Computed values

Q: What does optB88-vdW//rev-vdW-DF2 give for the reaction Ta(CH2)(CH3)* → Ta(CH3)* + CH2* on Al-terminated Al3Ta(110) (remark: the same calculation in rev-vdW-DF2 missed its lab check; the saddle has no imaginary mode on a rigid slab)?
A: The activation barrier from the adsorbed reactant is 1.01 eV.

Task: estimate the optB88-vdW on rev-vdW-DF2 geometries result for an ordered monolayer of the sulfonic acid C8H18O3S (R-SO3H → RSO3* + H*, R = octyl, H* on a surface anion) on bare anatase TiO2(101) (2.58 molecules per nm², 1 per cell) (remark: this kind of calculation missed its lab check; such changes were mostly too negative).
Answer: change in work function on coating (the step in the vacuum level, with no band bending) -0.19 eV

Task: estimate the r2SCAN result for cobalt disilicide [Fm3̄m] (CaF2 prototype, biaxial strain εxx = εyy > 0 with σzz = 0, z normal to (111)) (remark: past the first instability in r2SCAN).
Answer: volume change (at 6% biaxial strain) 8.4 %, volume change (at 8% biaxial strain) 11.6 %, volume change (at 10% biaxial strain) 15.0 %, volume change (at 12% biaxial strain) 18.6 %, volume change (at 14% biaxial strain) 22.4 % and volume change (at 16% biaxial strain) 26.1 %

Task: estimate the scalar-relativistic r2SCAN result for the isolated neutral Ta–Au diatomic system (pair potential normalized to the Coulomb repulsion of the bare nuclei, lowest electronic state obtained) (remark: not checked against measurements; lacks spin-orbit coupling, which matters here).
Answer: screening function (1.8 Å apart) 0.000108, screening function (2 Å apart) -5.56e-06 and screening function (2.2 Å apart) -6.16e-05

Task: estimate the r2SCAN-D4/SMD//B3LYP-D4 result for the aqueous cleavage of the Si-O bond of Si(NHSiH3)2(OH)-OSiH3 (a cluster model of silicon oxynitride) by HF with H3O⁺ (3 further explicit waters, etchant at 1 mol/L, its parts already together, associative path) (remark: this method missed its lab check).
Answer: Gibbs energy of the reactant complex relative to the separated reactants (25 °C) 15.5 kJ/mol, Gibbs energy of the first transition state relative to the separated reactants (Si-F forms and H transfer, 25 °C) 31.0 kJ/mol, Gibbs energy of the first intermediate relative to the separated reactants (adduct, 25 °C) -15.8 kJ/mol, Gibbs energy of the second transition state relative to the separated reactants (H transfer, 25 °C) -2.0 kJ/mol, Gibbs energy of the second intermediate relative to the separated reactants (adduct, 25 °C) -27.6 kJ/mol and Gibbs energy of the third transition state relative to the separated reactants (Si-O forms, 25 °C) -1.6 kJ/mol

Task: estimate the ωB97M-V//ωB97X-D3(BJ) result for gaseous WI5 (name: tungsten pentaiodide).
Answer: W 5d share of the orbital emptied by vertical ionization 66 %, I 5p share of the orbital emptied by vertical ionization 32 % and root-mean-square radius of the orbital emptied by vertical ionization 1.9 Å

Q: What does r2SCAN+rVV10 give for a C atom (bonded to 3 H and N; one of 6 alike) of intact adsorbed HfCp(NMe2)3 on TiSi₂(001) (Strukturbericht C54, clean surface) (at a coverage of 0.64/nm²) (remark: the thin slab distorts; the surface is metastable, as it has a lower form; partly dissociated, with a bond stretched by over 18%)?
A: The shortest bond length C-H is 1.08 Å, the longest bond length C-H is 1.10 Å, the bond length C-N is 1.45 Å and the height above the adsorbate-free surface's top heavy atom is 5.4 Å.

Q: What does HSE06+D3(BJ)//r2SCAN+rVV10 give for In6 cluster adsorbed on the clean (1̄11) surface of monoclinic HfO₂ (lowest-energy structure found, unreacted with the surface) (remark: the same calculation in r2SCAN+rVV10 missed its lab check; a larger cell may hold a lower, longer shape; the program warned about an electronic state; the flat form isn't level)?
A: The binding energy per atom against isolated adatoms (positive if bound) is 0.69 eV, the binding energy per atom against free atoms (positive if bound) is 2.13 eV and the energy to split into adsorbed clusters of 4 and 2 atoms is 1.36 eV.

Task: estimate the B2GP-PLYP-D3(BJ)//ωB97X-D3(BJ) result for the gas-phase dissociative ionization e⁻ + SiMe2I → SiMeI⁺ + CH3 + 2 e⁻ (remark: not checked against measurements).
Answer: thermochemical threshold energy at 0 K 10.57 eV

Task: estimate the r2SCAN+rVV10 result for a top Al atom (originally bonded to 5 F) carrying 2 Cl (the surface has 2 F fewer) on amorphous AlF₃ (1.39 nm² slab cell) (remark: one site of one small amorphous model).
Answer: Bader charge of the Al atom 2.58 e, total Bader charge of the ligands -1.61 e, outward displacement of the Al atom 0.08 Å, length of the Al atom's shortest bond to the surface 1.81 Å and number of the Al atom's remaining bonds to the surface 3

Task: estimate the rev-vdW-DF2 result for the reaction Mo(N(CH3)2)4* → Mo(N(CH3)2)3* + N(CH3)2* on Si-terminated tetragonal MoSi2(112) precovered with 6.1 Cl per nm² (1.65 nm² cell) (remark: this method missed its lab check on clean surfaces' barriers; the surface itself rearranges; the layer rearranges into a higher form than its reference, and a lower one may exist; the search may have missed a lower arrangement of the layer; may include a further rebuilding of the surface; any barrier to entering the layer is left out).
Answer: energy of the transition state relative to the gas-phase reactant 0.04 eV

Task: estimate the HSE06 on r2SCAN geometries result for an H that isn't a hydroxyl's at interstitial H (charge 0; with a neutral H atom or a hole on O) in non-crystalline In–Ga–Zn oxide with [In]:[Ga]:[Zn] = 3:1:2 (remark: a learned potential made the glass; such forms are almost never the stable ones; most sites ionize in HSE06).
Answer: isotropic ¹H hyperfine coupling (mean over 9 sites) 882 MHz, isotropic ¹H hyperfine coupling (lowest of 9 sites) 442 MHz, isotropic ¹H hyperfine coupling (highest of 9 sites) 1315 MHz, scatter (1σ) of the isotropic ¹H hyperfine coupling (over 9 sites) 274 MHz, isotropic ¹H hyperfine coupling (mean over the 3 sites where it's bonded to 1 In and 1 Zn) 802 MHz and isotropic ¹H hyperfine coupling (mean over the 3 sites where it's bonded to 2 Zn) 752 MHz

Task: estimate the r2SCAN-D4//ωB97X-D3(BJ) result for the gas-phase dissociation SbCl2(NMe2) → SbCl2 + NMe2 (remark: not checked against measurements).
Answer: bond dissociation energy at 0 K 2.17 eV

Q: What does LC-ωPBE give for a threefold-coordinated N with a dangling bond (bonded to three Ga) near SiO₂/GaN interfaces on polar GaN faces (0.8 Å into the GaN from interface 2, the N face, (000-1), of GaN against SiO2, total charge 0, reaction: N• + H2 → N-H + H) (remark: one path at one site in one model; the reactants have a lower arrangement; not checked against measurements)?
A: The energy of the initial state relative to the neutral dangling bond alone and H2 in the gas is 0.63 eV.

Q: What does HSE06 on r2SCAN+rVV10 geometries give for nonpolar layered hexagonal AlN in which the layers are held flat and scandium substitutes for 25% of all cations while occupying only alternate basal layers (Al₃₆Sc₁₂N₄₈ supercell, zero stress) (remark: not checked against measurements)?
A: The energy relative to the wurtzite phase is 125.5 meV per formula unit.

Q: What does HSE06 + transition-state theory with r2SCAN prefactors give for oxygen vacancy in amorphous InGaZnO₄ (cooling rate 3 K/ps) (averaged across samples) (remark: a learned potential made the glass; not checked against measurements)?
A: The log10 of the defect's diffusivity in cm²/s (at 100 °C, Fermi level at the conduction band minimum, with trapping at charge 0) is -22.7, the log10 of the defect's diffusivity in cm²/s (at 200 °C, Fermi level at the conduction band minimum, with trapping at charge 0) is -18.0, the log10 of the defect's diffusivity in cm²/s (at 300 °C, Fermi level at the conduction band minimum, with trapping at charge 0) is -15.0 and the log10 of the defect's diffusivity in cm²/s (at 400 °C, Fermi level at the conduction band minimum, with trapping at charge 0) is -12.9.

Task: estimate the B2GP-PLYP-D3(BJ)//ωB97X-D3(BJ) result for the gas-phase DEA process e⁻ + Ga(O₂CH) → Ga + O₂CH⁻ (remark: not checked against measurements).
Answer: thermochemical threshold energy at 0 K 1.34 eV

Q: What does rev-vdW-DF2 give for the reaction CH2C(O)CHC(C)O* → CH2C(O)CHCO* + C* on Co(0001) (remark: not checked against measurements)?
A: The reaction energy (each species adsorbed separately) is 0.25 eV.

Q: What does HSE06 give for theta-CuGa₂ (remark: not checked against measurements)?
A: The ballistic conductance per area (across the (001) plane) is 0.604 ×10¹⁵ S/m², the ballistic conductance per area (across the (100) plane) is 0.779 ×10¹⁵ S/m², the ballistic conductance per area (across the (110) plane) is 0.811 ×10¹⁵ S/m², the ballistic conductance per area (across the (101) plane) is 0.750 ×10¹⁵ S/m², the ballistic conductance per area (across the (111) plane) is 0.802 ×10¹⁵ S/m² and the ballistic conductance per area (mean over all planes) is 0.745 ×10¹⁵ S/m².

Q: What does LAK give for Ca₂SnGe₂ [P4/mbm] (at the r2SCAN equilibrium geometry)?
A: The ballistic conductance per area (across the (001) plane) is 0.237 ×10¹⁵ S/m², the ballistic conductance per area (across the (100) plane) is 0.393 ×10¹⁵ S/m², the ballistic conductance per area (across the (110) plane) is 0.388 ×10¹⁵ S/m², the ballistic conductance per area (across the (101) plane) is 0.339 ×10¹⁵ S/m² and the ballistic conductance per area (across the (111) plane) is 0.359 ×10¹⁵ S/m².

Q: What does HSE06 give for a pair made of interstitial H and a substitutional Ca impurity at the Ga site in wurtzite gallium nitride (N↑ − N↓ equivalent to 1 μB at q = +1 and 0 μB at q = 0) (remark: such barriers missed their lab check, and real ones can be far lower)?
A: The classical capture barrier from the configuration-coordinate curves (electron capture at charge +1) is 2.40 eV.

Task: estimate the PBEsol result for the 180° polarization domain wall on the (100) plane of orthorhombic Hf₀.₅Zr₀.₅O₂ (space group No. 29, Pca2_1) (with the tetragonal pattern kept and the polar layers in register, cations ordered in planes that alternate along c, at -1% biaxial strain across the polar axis) (remark: not checked against measurements).
Answer: wall energy 237.2 mJ/m², barrier for the whole wall to move one step (with oxygen staying in its cation tetrahedron) 95.5 mJ/m² and change in polarization across the wall (with oxygen staying in its cation tetrahedron) 115.0 μC/cm²

Task: estimate the HSE06 on r2SCAN+rVV10 geometries result for o-Hf₀.₅Zr₀.₅O₂ (Pca2₁, polar) ((111) thin film under 0% biaxial strain, one quasirandom Hf₁₆Zr₁₆O₆₄ supercell) (remark: not checked against measurements).
Answer: calculated band gap 5.72 eV

Task: estimate the HSE06 result for a pair made of interstitial F and a substitutional N impurity at the C site in 4H-silicon carbide (most stable geometry for each charge state) (remark: the pair may not be bound; not checked against measurements).
Answer: relaxation volume (charge +2, Fermi level at the valence band top) 7.0 Å³, relaxation volume (charge +2, Fermi level at the conduction band bottom) 7.8 Å³, slope of the formation energy with tensile biaxial strain in the (001) plane (charge +2, Fermi level at the valence band top) -83 meV/%, slope of the formation energy with tensile strain under uniaxial stress along [100] (charge +2, Fermi level at the valence band top, minimum over orientations) -34 meV/% and slope of the formation energy with tensile strain under uniaxial stress along [100] (charge +2, Fermi level at the valence band top, maximum over orientations) -30 meV/%

Task: estimate the HSE06+D3(BJ)//r2SCAN+rVV10 result for W_6/CH₃–Si(111) (one CH₃ on each top-layer Si atom) (lowest-energy structure found, unreacted with the surface) (remark: the same calculation in r2SCAN+rVV10 missed its lab check; the program warned about an electronic state).
Answer: binding energy per atom against free atoms (positive if bound) 4.25 eV

Task: estimate the HISS + transition-state theory with a kT/h prefactor result for near-interfacial V_O in an amorphous Al₂O₃/In₃GaZn₂O₈ bilayer, both layers amorphous (5.1 Å into the amorphous Al2O3 from interface 2, total charge 0, reaction: the O vacancy + H2 → 2 H on its cations) (remark: one path at one site in one model; not checked against measurements).
Answer: log10 of the zero-point-corrected forward rate per second (at 125 °C) 0.8, log10 of the zero-point-corrected forward rate per second (at 400 °C) 6.0, log10 of the zero-point-corrected reverse rate per second (at 125 °C) -9.2 and log10 of the zero-point-corrected reverse rate per second (at 400 °C) 0.1

Q: What does r2SCAN give for the (31-41) twin boundary in hcp Re (remark: this method missed its lab check)?
A: The grain boundary energy is 1.55 J/m² and the excess volume per area is 0.24 Å.

Task: estimate the LAK on r2SCAN geometries result for an O atom (bonded to 3 Ga; 3.24 Å from the defect) at interstitial H (charge +1; as a hydroxyl; nearest metals Ga at 2.3 Å, Ga at 2.4 Å, Ga at 2.4 Å, Ga at 2.8 Å and Ga at 3.0 Å) in amorphous Ga2O3 (remark: such values missed their lab check; a learned potential made the glass).
Answer: quadrupole coupling C_Q of ¹⁷O 5.57 MHz

Q: What does r2SCAN+rVV10 give for aniline adsorbed on bare NiSi(010), in the setting Pnma, whose b is the shortest axis (undissociated, 0.89 molecules/nm²) (remark: the thin slab distorts; the surface is metastable, as it has a lower form)?
A: The net Bader charge on the adsorbate is -1.30 e and the work function change on adsorption is -1.12 eV.

Task: estimate the RPBE on r2SCAN geometries result for Pb on Pd's site in amorphous Pd78Cu6Si16 (mean over sites) (remark: not checked against measurements; a learned potential made the glass; only 2 sites gave a value; sites were chosen for an easy hop of the host's atom).
Answer: binding energy to a neighbouring Pd vacancy (positive if they attract) 0.27 eV and barrier to hop into a neighbouring Pd vacancy 0.38 eV

Task: estimate the r2SCAN result for the 24 Zn atoms in a-Ga-Zn-O (cation ratio Ga:Zn = 2:1) (no defects, quench #2) (remark: not checked against measurements; a learned potential made the glass).
Answer: mean initial-state Zn 1s binding-energy shift (of the 18 bonded to 4 O, relative to the mean of all) 0.05 eV and mean initial-state Zn 1s binding-energy shift (of the 5 bonded to 5 O, relative to the mean of all) -0.30 eV

Task: estimate the HSE06 result for the H interstitial near the interface between HfO₂/SiO₂ and Si₀.₇₅Ge₀.₂₅(001) strained to Si (depth 6.6 Å in Si₀.₇₅Ge₀.₂₅ from interface 4 between its lower (001) face and SiO₂, coordinated by 2 Si at q = +1, by 1 Si at q = -1) (remark: one site in one model; a metastable level; this method missed its lab check).
Answer: transition level above valence band of Si0.75Ge0.25 (+1/0) 0.69 eV, transition level below conduction band of Si0.75Ge0.25 (+1/0) 0.23 eV, transition level above valence band of amorphous HfO2 (+1/0) 4.17 eV, transition level below conduction band of amorphous HfO2 (+1/0) 1.39 eV, transition level above valence band of amorphous SiO2 (+1/0) 4.73 eV and transition level below conduction band of amorphous SiO2 (+1/0) 2.74 eV